Crystal & Symmetry & Case & Method & Remark & Result \\
\hline
bare Ru(0001) & - & adsorbed product of the step WF4* → WF3* + F* (earlier: WF6 dissociates at its bond to F, then the fragment gives F to the face), coverage 0.99 per nm² & r2SCAN on r2SCAN+rVV10 geometries & the product may have lower forms & work function (WF) of the surface with the adsorbed species 6.07 eV \\
fluorinated monoclinic HfO2(-111), with 18.3 F per nm² & - & one impact of a neutral 50 eV Ar atom, incident along the normal, aimed at a point 0.1 Å from the middle of the widest gap between the top atoms, on a line that passes 1.73 Å from F 1.0 Å above the top and 1.85 Å from F 0.3 Å above the top, slab at 0 K, depths below the host's highest atom, negative above it & r2SCAN molecular dynamics & one trajectory, not a mean & kinetic energy (KE) of the bombarding particle after 0.8 fs 50.03 eV; kinetic energy (KE) of the bombarding particle after 5 fs 50.01 eV; kinetic energy (KE) of the bombarding particle after 9.2 fs 49.61 eV; kinetic energy (KE) of the bombarding particle after 13.4 fs 47.52 eV; kinetic energy (KE) of the bombarding particle after 17.8 fs 38.26 eV; kinetic energy (KE) of the bombarding particle after 23.1 fs 6.66 eV \\
gas-phase dissociation SiMe3(NCO) → SiMe2(NCO) + CH3 & - & - & PBE0-D3(BJ)//ωB97X-D3(BJ) & not checked against measurements & bond strength (BDE, 0 K) 3.82 eV \\
the gas-phase reaction Ga(nPr)Cl2 → GaHCl2 + propene & - & - & r2SCAN-D4//PBE0-D3(BJ) & the same calculation in ωB97M-V missed its lab check & Δ‡H at 298 K (one step) 163.3 kJ mol⁻¹ \\
the gas-phase dissociative electron attachment e⁻ + Ru(OMe)3 → Ru(OMe)2 + OCH3⁻ & - & - & r2SCAN-D4//ωB97X-D3(BJ) & not checked against measurements & thermochemical reaction threshold ΔE(0 K) 1.50 eV \\
cyclo[C(CH3)(SiI)CHCHCHCH] adsorbed on Si-terminated ZrSi2(021) (axes c < a < b) & - & - & RPBE//rev-vdW-DF2 & the same calculation in rev-vdW-DF2 missed its lab check & formation energy w.r.t. CH$_4$(g) + SiH$_4$(g) + HI(g) + H$_2$(g) 6.87 eV \\
shorted metal-ferroelectric-metal structure of Pca2_1 HfO$_2$(001) with V-terminated VN(111) as top and bottom electrodes & - & monodomain film of 8 cation layers, rocksalt VN electrodes strained to the film lattice, sharp interfaces, P relative to cubic fluorite & RPBE on r2SCAN+rVV10 geometries & the same calculation in HSE06 missed its lab check & φ$_{Bn}$ at the interface where P points from the electrode into the film 1.42 eV; electron Schottky barrier height with polarization pointing toward the interface 1.73 eV; φ$_{Bp}$ at the interface where P points from the electrode into the film 3.17 eV; hole Schottky barrier height with polarization pointing toward the interface 2.86 eV \\
SiH3(NMe2) adsorbed on bare TiN(100) & - & not dissociated, surface concentration 0.86E14 cm-2 & r2SCAN+rVV10 & - & shortest N_ads–Ti_surf bond distance 2.45 Å; shortest H_ads–Ti_surf bond distance 1.99 Å; shortest Si_ads–N_surf bond distance 1.75 Å; maximum change in Si–H bond length upon adsorption 0.143 Å; maximum change in Si–N bond length upon adsorption 0.086 Å; maximum change in C–N bond length upon adsorption 0.019 Å \\
Mo & No. 229 & free-standing (111) nanofilm (thickness 0.18 nm), thickness of 2 atomic planes & r2SCAN & this method missed its lab check on elements' work functions; magnetic here, unlike the bulk, perhaps spuriously; counted from a Fermi level inside its gap & Φ 4.48 eV \\
gaseous SrF & - & name: strontium monofluoride & ωB97M-V//ωB97X-D3(BJ) & not checked against measurements & vertical ionization energy 5.37 eV; adiabatic ionization energy (AIE) 5.30 eV; vertical electron affinity 0.92 eV; adiabatic electron affinity (AEA) 0.93 eV; anion VDE 0.97 eV \\
amorphous Ga2O3 & - & O atom (neighbours Ga at 1.87 Å (which has 4 O), Ga at 1.87 Å (4 O), Ga at 1.88 Å (3 O); 2.98 Å from the defect) at an O vacancy (charge +1; the missing O was bonded to 3 Ga; nearest metals Ga at 1.9 Å, Ga at 2.2 Å, Ga at 2.3 Å, Ga at 3.3 Å and Ga at 3.4 Å) & LAK on r2SCAN geometries & not checked against measurements; a learned potential made the glass; this form is never the stable one in HSE06 & isotropic hyperfine interaction constant of the ¹⁷O nucleus -78.0 MHz; smallest-magnitude principal component of the oxygen-17 hyperfine interaction -67.0 MHz; ¹⁷O hyperfine principal value (intermediate in magnitude) -67.0 MHz; principal ¹⁷O HFCC (largest in magnitude) -100 MHz \\
a-In-Zn-O (cation ratio In:Zn = 1:3) & - & O atom (bonded to 1 In and 3 Zn; to 1 In and 4 Zn without the defect; 3.79 Å from the defect) at interstitial H (charge -1; as a hydroxyl; nearest metals In at 2.4 Å, Zn at 2.5 Å, Zn at 2.6 Å, Zn at 2.8 Å and Zn at 2.9 Å) & HSE06 on r2SCAN geometries & such values missed their lab check; a learned potential made the glass; it may ionize in a larger cell; metals trap two of the electrons, and in HSE06 such forms are almost never as stable as charge +1; includes a lasting rearrangement of the glass & nuclear quadrupole coupling constant C_Q of ¹⁷O 1.93 MHz \\
GaAs & No. 216 & missing gallium atom at the arsenic-terminated core of the 30° Shockley partial, Burgers vector 1/6⟨112⟩, line along ⟨110⟩, glide plane (111), core structure: glide set, with its core atoms paired along the line, one defect per 16.0 Å of line & dielectric-dependent r2SCAN hybrid on r2SCAN geometries & the same calculation in r2SCAN missed its lab check in Si; includes the potential of a charged line, which depends on the cell & dislocation binding energy of the defect with charge -2, positive if attractive 1.22 eV \\
gaseous SiH2Br⁻ & - & singlet, anion of: bromosilyl radical & ωB97X-D3(BJ) & - & central atom–ligand distance d(Si–H) 1.532 Å; silicon–bromine distance 2.420 Å; θ_Br-Si-H 94 °; H–Si–H angle 93 ° \\
low-density amorphous InGaZnO$_4$ (4.75 g/cm³) & - & In atom (bonded to 5 O at 2.06 to 2.23 Å), quenched, defect-free, sample ID 3 & r2SCAN with semicore states & such values missed their lab check, which had only other elements; a learned potential made the glass & ¹¹⁵In C_Q -182 MHz \\
hydroxylated MgO(111), with 13.1 bridging OH per nm² & - & Al atom (bonded to 3 C, and to O of the surface) of intact adsorbed AlMe3, coverage 1.09 per nm² & PBEsol ΔSCF on r2SCAN+rVV10 geometries & its lab check passed, but had no case like this; its calibration, in a metal, may not carry over & Al 2p3/2 core ionization energy (relative to the vacuum level of the surface with no adsorbate, calibrated using one experimental peak) 75.47 eV \\
zinc-blende AlAs & No. 216 & $\mathrm{C_{Al}}$ defect, +1 charge state, 1 × 10²⁰ defects per cm³, excluding phonon scattering by free carriers & r2SCAN + T-matrix and Boltzmann transport & this method missed its lab check on dopants that give free carriers; the defect's scattering is probably a little low & lattice thermal conductivity (LTC) at T = 200 K 71.9 W/mK; lattice thermal conductivity (LTC) at T = 400 K 38.6 W/mK; lattice thermal conductivity (LTC) at T = 600 K 26.8 W/mK \\
4-monolayer MoS$_2$ film in the AbA/BcB/CaC/AbA configuration & - & stacking notation starts at the bottom, capitals mark anions & LDA & not checked against measurements & lattice constant a (taken from the isolated layer and kept fixed) 3.120 Å; electrostatic potential difference (vacuum above minus vacuum below) -250.9 mV; 2D sheet polarization normal to the plane (positive toward the top) -2.222 pC/m \\
β-Si$_3$N$_4$(0001) surface terminated with 6.0 OH nm⁻² and 6.0 NH nm⁻² & - & acetic acid adsorbed, simulation cell cross-section 1.50 nm² & HSE06-D3(BJ)//r2SCAN+rVV10 & not checked against measurements; the slab has a lower form & E$_{ads}$ of the molecule (negative = bound) -0.78 eV \\
the gas-phase ion-pair formation e⁻ + LuH2 → LuH⁺ + H⁻ + e⁻ & - & - & r2SCAN-D4//ωB97X-D3(BJ) & not checked against measurements & thermochemical reaction threshold ΔE(0 K) 8.41 eV \\
rock-salt TiC & No. 225 & $\mathrm{Ru_{Ti}}$ defect & r2SCAN & not checked against measurements & defect relaxation volume -1.5 Å³; rate of change of formation energy with (001) in-plane biaxial tensile strain 36 meV/%; strain coefficient of the formation energy for uniaxial stress along [100], tension positive 15 meV/% \\
*SiF$_2$CH$_3$ → *SiFCH$_3$ + *F on the Co/Si-terminated CoSi(100) facet & - & - & optB88-vdW//rev-vdW-DF2 & not checked against measurements & reaction energy with each species adsorbed separately 0.53 eV \\
ZrO$_2$:(Lu,Nb) in the polar Pca2₁ phase, on 6.25% and 6.25% of cation sites respectively & - & unstressed, disorder represented by a single Zr$_{28}$Lu$_2$Nb$_2$O$_{64}$ quasirandom cell & r2SCAN & - & direction-averaged clamped-strain static permittivity 26.6; ε$_{11}$^S (static, a = long axis) 22.4; static dielectric constant along b at fixed strain 29.0; static k value along the polar c axis at fixed strain 28.4 \\
zincite (ZnO) & - & $\mathrm{S_{O}}$ defect, with 1 × 10²⁰ cm⁻³ of charge-neutral defects & r2SCAN + T-matrix and Boltzmann transport & this method missed its lab check; the longest shear waves are probably too slow & avg. phonon-defect scattering rate (ΔM only, f = 0.5 THz) 0.00073 ns⁻¹; avg. phonon-defect scattering rate (ΔM only, f = 1 THz) 0.011 ns⁻¹ \\
the reaction CH3O* → HCHO* + H* on Si-terminated tetragonal WSi2(112) & - & - & optB88-vdW//rev-vdW-DF2 & not checked against measurements & reaction energy with each species adsorbed separately 0.28 eV \\
gas-phase reaction WCl5 + Si(OCH3)(OSiH3)3 → W(CH3O)Cl4 + SiCl(OSiH3)3 & - & second reactant: a molecular model of a methoxy group; surface modeled: silica & ωB97X-D3(BJ) & - & molar activation entropy from infinitely separated reactants along the doublet reaction path at 1 bar and 298 K -244.2 J/(mol K); ΔZPVE from the separated reactants to the doublet TS 7.3 kJ mol⁻¹ \\
AlN in the NaCl (B1) structure containing 33.3% indium on the metal sites & - & unstressed, disorder represented by a single Al$_{32}$In$_{16}$N$_{48}$ quasirandom cell & r2SCAN & the same calculation in r2SCAN+rVV10 missed its lab check & total energy difference with respect to the wurtzite phase 576.3 meV per formula unit \\
gas-phase ion-pair formation e⁻ + CoCp(CO)(N2) → CoCp(N2)⁻ + CO⁺ + e⁻ & - & - & r2SCAN-D4//ωB97X-D3(BJ) & not checked against measurements; the double hybrid and the other functionals disagree; a ground state's spin is unsure & thermochemical reaction threshold ΔE(0 K) 14.77 eV \\
In-Ga-Zn oxide (amorphous, 3:1:2 metal atomic ratio) & - & Zn atom (bonded to 4 O; 3.79 Å from the defect) at an O vacancy holding one H (charge +1; as H on metal; the missing O was bonded to 2 In and 1 Ga; nearest metals In at 2.0 Å, In at 2.4 Å, Ga at 2.4 Å, Ga at 3.2 Å and Zn at 3.5 Å) & r2SCAN & such values missed their lab check; a learned potential made the glass & electric quadrupole interaction constant C_Q(⁶⁷Zn) 24.9 MHz; EFG asymmetry parameter η 0.34 \\
SrTiO$_3$ (perovskite, 4 f.u. cell, 3 Ba in place of Sr) & - & lowest arrangement found, (110) film at +2% biaxial strain, space group Pm & r2SCAN+rVV10 & not checked against measurements; for one orientation of the dopants & O-projected weight of the valence band edge 0.99; Ti character of the CBM 0.89; O character of the CBM 0.09 \\
Al–I scission in adsorbed Al(CH$_3$CH(CH$_2$)CH$_3$)2I yielding surface-bound Al(CH$_3$CH(CH$_2$)CH$_3$)2 and I fragments on Al/Sc-terminated Al$_3$Sc(111) & - & - & rev-vdW-DF2 & this method puts whole depositions too far uphill; an adsorbate has partly split & reaction energy with each species adsorbed separately -0.20 eV \\
decomposition TiI3* → TiI2* + I* over Al-terminated γ-TiAl(110) & - & - & RPBE//rev-vdW-DF2 & may include the slab's own magnetism & E$_{TS}$ − E$_{IS}$, with the adsorbed reactant as initial state 0.13 eV \\